Calculated properties

optB88-vdW//r²SCAN+rVV10 run on clean (111) facet of Pt, tetrakis(dimethylamido)hafnium adsorbed on a full inhibitor layer of (dimethylamino)trimethylsilane (bound by SiMe3(NMe2) → SiC5H14N* + ½ H2; 1.8 per nm²), less one molecule per cell,, 1.67 nm² cell (remark: not checked against measurements) finished: molecular adsorption energy (negative if bound) = -2.91 eV
HSE06 on r²SCAN geometries run on amorphous InGaZnO4 (cooled at 3 K/ps), O atom (bonded to 1 In, 1 Ga and 1 Zn at 1.80 to 2.06 Å), defect-free, quenched sample 5 (remark: such values missed their lab check; a learned potential made the glass) finished: oxygen-17 quadrupolar coupling C_Q = 4.79 MHz
DFT (r2SCAN) run on amorphous In-Ga-Zn oxide (In:Ga:Zn = 10:1:1), O atom (bonded to 4 In; 2.52 Å from the defect) at interstitial H (charge +1; as a hydroxyl; nearest metals In at 2.5 Å, In at 2.7 Å, Zn at 2.7 Å, In at 2.9 Å and In at 3.1 Å) (remark: such values missed their lab check; a learned potential made the glass) finished: oxygen-17 quadrupolar coupling C_Q = 1.58 MHz, electric field gradient asymmetry parameter = 0.57
DFT (r2SCAN) run on a-InGaO (In:Ga = 1:5), O atom (bonded to 3 Ga; 2.62 Å from the defect) at an O vacancy holding two H (charge +2; as one H on metal and a hydroxyl; the missing O was bonded to 1 In and 3 Ga; nearest metals Ga at 1.9 Å, Ga at 2.2 Å, Ga at 2.3 Å, In at 2.5 Å and Ga at 3.6 Å) (remark: not checked against measurements; a learned potential made the glass; without the cell's charged background, about 0.2 eV higher per unit of positive charge; with the core hole its sign may differ) finished: O 1s binding energy shift without final-state effects, relative to the O average in the defect-free film = 0.29 eV, initial-state contribution to the O 1s binding energy shift, referenced to the same atom with no defect present = -0.05 eV
r²SCAN+rVV10 run on pseudomorphic Co on Al(110) (remark: this method missed its lab check on wetting; includes a change of the substrate itself; a form with a torn or sheared substrate is lower; the reference is hcp Co, though this method puts fcc lower) finished: film growth energy per atom for ML 1 with unstrained bulk metal as the reference (negative sign = wetting) = 0.34 eV, layer-resolved formation energy per atom, ML 2, relative to unstrained bulk metal = 0.54 eV, formation energy of the first monolayer per unit area, from the bulk metal and the bare substrate = 0.48 J m⁻²
PBEsol ΔSCF on r²SCAN+rVV10 geometries run on uncovered (0001) face of ruthenium, C atom (in C4H4S; bonded to H, C and S, and to Ru of the surface) of reacted thiophene (rearranged), coverage 0.99 per nm² (remark: its lab check passed, but had no case like this; other products may be lower) finished: binding energy of the C 1s photoemission line (zero at the Fermi level, calibrated using one measured line) = 284.31 eV
DFT (PBEsol) run on wurtzite GaN alloyed with Mg and Hf at 25% and 25% of the cation sites, respectively, stress-free, one quasi-random Ga24Mg12Hf12N48 cell, uniform polarization reversal through the layered hexagonal structure (remark: the same calculation in r2SCAN+rVV10 missed its lab check; real films switch at far lower fields) finished: forward intrinsic coercive field (maximum-slope estimate from the switching path) = 9.9 MV/cm, Ec (intrinsic, max. path slope, backward) = 11.0 MV/cm
DFT (r2SCAN) run on amorphous 4:2:3 indium-gallium-zinc oxide, O atom (bonded to 2 In and 1 Zn; 3.45 Å from the defect) at an O vacancy holding two H (charge +2; as one H on metal and a hydroxyl; the missing O was bonded to 1 In, 1 Ga and 2 Zn; nearest metals Ga at 1.8 Å, Zn at 2.1 Å, In at 2.5 Å, Zn at 2.9 Å and Zn at 3.5 Å) (remark: not checked against measurements; a learned potential made the glass; without the cell's charged background, about 0.2 eV higher per unit of positive charge; with the core hole its sign may differ) finished: O 1s binding energy shift without final-state effects, relative to the O average in the defect-free film = -0.09 eV, initial-state contribution to the O 1s binding energy shift, referenced to the same atom with no defect present = 0.09 eV
scalar-relativistic LDA run on isolated neutral Ca–Ta atom pair, lowest electronic state found, relative to the separate atoms (remark: not checked against measurements) finished: V(r = 0.7 Å) = 605.8 eV, V(r = 0.8 Å) = 360.5 eV, V(r = 0.9 Å) = 219.1 eV
RPBE//rev-vdW-DF2 run on the reaction Rh(C2H4)2* → Rh(C2H4)* + C2H4* on Si-terminated MnP-type RhSi(011) (axes b < a < c) finished: reaction barrier measured from the adsorbed reactant = 0.73 eV
RPBE on rescaled rev-vdW-DF2 geometries run on stepped Ir(211) with one top-plane Ir atom replaced by Mn (remark: the same calculation in rev-vdW-DF2 missed its lab check on pure metals) finished: formation energy of substitutional Mn with respect to an isolated Mn atom and elemental solid Ir = -4.21 eV, impurity segregation energy, E(this site) − E(same site type 4.6 Å deep) = -0.35 eV
RPBE on r²SCAN geometries run on AlRu (Pm-3m), Li solute, rich limits set by the pure elements or spontaneous vacancies, ignoring other compounds (remark: the same calculation in r2SCAN missed its lab check; this route is in doubt) finished: equilibrium Ea for Ru-vacancy-assisted diffusion from the ground-state site, Ru-rich = 3.54 eV, equilibrium Ea for Al-vacancy-assisted diffusion from the ground-state site, Ru-rich = 5.62 eV, equilibrium Ea for Ru-vacancy-assisted diffusion from the ground-state site, Al-rich = 2.27 eV, equilibrium Ea for Al-vacancy-assisted diffusion from the ground-state site, Al-rich = 9.42 eV
ωB97M-V//ωB97X-D3(BJ) run on gas-phase dissociative electron attachment e⁻ + SnCl2(NEtMe) → SnCl2 + NEtMe⁻ (remark: not checked against measurements) finished: thermochemical onset at 0 K = 0.47 eV
r²SCAN-D4//ωB97X-D3(BJ) run on the reactant complex of the gas-phase reaction H2O + Si(OH)3(Si(OH)3) → SiH(OH)3 + Si(OH)4, singlet; second reactant: a molecular model of an oxygen vacancy, which is an Si-Si bond; surface modeled: silica (remark: not checked against measurements) finished: relative enthalpy at 298 K (vs. separated reactants) = -42.1 kJ/mol
DFT (r2SCAN) run on defect complex V_O + 2 H near the heterointerface of an amorphous HfO2 film on amorphous InGaZn4O7, 0.2 Å into the amorphous HfO2 from interface 1 (remark: one site in one model; the passivant doesn't stay bonded at the defect; the defect moves or rebonds away from this site; this method missed its lab check) finished: r(O-H) at charge +4 = 0.978 Å, harmonic O-H stretch frequency at charge +4 = 3523 cm^-1, anharmonically corrected O-H stretching frequency, q = +4 = 3306 cm^-1, harmonic ω(O-D) at charge state +4 = 2565 cm^-1, anharmonic O–D stretching-mode wavenumber (q = +4) = 2450 cm^-1
r²SCAN on r²SCAN+rVV10 geometries run on (010) slab in vacuum with 10 cation layers cleaved from bulk θ-Al2O3 (space group C2/m), indexed on a 11.8 × 2.9 × 5.6 Å cell, bare (remark: not checked against measurements) finished: surface formation energy (mean of both faces) = 2.04 J m⁻², energy relative to the bulk α (corundum, R-3c) phase = 462.2 meV per cation, energy of the crystal that it was cut from relative to the bulk α (corundum, R-3c) phase = 54.6 meV per cation, absolute value of the vacuum-level discontinuity across the film = 0.00 eV
LAK ΔSCF on r²SCAN geometries run on amorphous 3:1:1 indium-gallium-zinc oxide, O atom (neighbours Ga at 1.83 Å (which has 4 O), Zn at 2.02 Å (4 O), In at 2.22 Å (5 O), In at 2.41 Å (6 O); 3.08 Å from the defect) at an O vacancy (charge +2; the missing O was bonded to 2 In, 1 Ga and 1 Zn; nearest metals Zn at 2.1 Å, In at 2.5 Å, In at 2.5 Å, Ga at 2.7 Å and In at 3.5 Å) (remark: not checked against measurements; a learned potential made the glass; includes a lasting rearrangement of the glass; without the cell's charged background, about 0.2 eV higher per unit of positive charge) finished: O 1s binding energy relative to the average for oxygen in the defect-free film = 0.40 eV
r²SCAN-D4//ωB97X-D3(BJ) run on dissociation of an isolated InHF molecule into InH and F⁻ upon capture of a free electron (remark: not checked against measurements) finished: thermochemical onset at 0 K = 0.53 eV
harmonic transition-state theory on optB88-vdW//rev-vdW-DF2 run on splitting of surface-bound OH into adsorbed hydrogen and oxygen atoms on Al-terminated Al3Ta(110) (remark: the same calculation in rev-vdW-DF2 missed its lab check on barriers) finished: log10 of the rate constant of the forward reaction in s⁻¹ at 200 °C = 4.4, log10 of the rate constant of the forward reaction in s⁻¹ at 300 °C = 5.8, log10 of the rate constant of the forward reaction in s⁻¹ at 400 °C = 6.9
DFT (r2SCAN) run on cubic GaAs, Ga vacancy, net spin 2 μB at charge -1 and 1 μB at charge -2 (remark: such energies were too low in their lab check) finished: vertical optical emission energy, conduction band to defect, charge -1 before capture = 0.48 eV, vertical excitation energy from the defect level to the CBM, initial charge state -2 = 0.66 eV, Eem for hole capture at q = -2 (vertical, if radiative) = 0.30 eV, vertical photoionization energy for hole emission from charge state -1 = 0.48 eV
r²SCAN-D4//ωB97X-D3(BJ) run on the gas-phase silylation Al(CH3)2Cl + SiHCl3 → Al(SiCl3)(CH3)Cl + CH4 (remark: not checked against measurements) finished: activation enthalpy at 298 K relative to the separated reactants on the singlet surface = 110.1 kJ/mol
transition-state theory on rev-vdW-DF2//r²SCAN+rVV10 (no better than guessing on published processes) run on bare Ru(0001) as against amorphous SiO2 with 4.1 × 10¹⁴ OH/cm², initial uptake of bis(cyclopentadienyl)ruthenium after the inhibitor acetylacetone (enol) (100 Pa; a full layer wherever it stays), precursor at 10 Pa (remark: this method missed its lab check on sticking probabilities; first steps on ideal surfaces, not a film's selectivity; one patch of a glass that a learned potential made; the slab has a lower form; this approach missed its lab check on selectivity; uptake on Ru(0001) may be too high) finished: orders of magnitude by which uptake on Ru(0001) is faster than on SiO2 at 150 °C = 6.2, orders of magnitude by which uptake on Ru(0001) is faster than on SiO2 at 250 °C = 4.1, orders of magnitude by which uptake on Ru(0001) is faster than on SiO2 at 350 °C = 2.7
r²SCAN+rVV10 run on 5-atom Rh cluster on TiN(111), with a full layer of O in the places of the next N, and H on one O in three, unreacted with the surface (remark: this method missed its lab check; a larger cell may hold a lower, longer shape; rests on an intact structure that is metastable against reacting with the surface; its magnetic state differs between methods; an idealized termination; the flat form isn't level) finished: energy of the heaped or upright form less the flat-lying form = -1.07 eV
HSE06 on r²SCAN geometries run on amorphous 3:2:1 indium-gallium-zinc oxide, O atom (bonded to 1 In, 1 Ga and 2 Zn; 2.88 Å from the defect) at interstitial H (charge +1; as a hydroxyl; nearest metals Zn at 2.4 Å, Ga at 2.5 Å, In at 2.6 Å, In at 2.9 Å and Ga at 3.0 Å) (remark: such values missed their lab check; a learned potential made the glass) finished: oxygen-17 quadrupolar coupling C_Q = -2.71 MHz